CaCl2 in Fm-3m, cubic; TASK; calculated electronic band gap: 6.78 eV [experiment: CaCl2 (Pnnm): band gap 10.5 eV (single crystal, XPS and quantum yield)]
hexagonal InGaO3, uniaxially strained by -2.25% along [11-20], zero transverse strain; DD-r2SCANH; calculated electronic band gap: 4.58 eV [experiment: unstrained InGaO3 (β-Ga2O3 type, C2/m): band gap 3.3 eV (approximate)]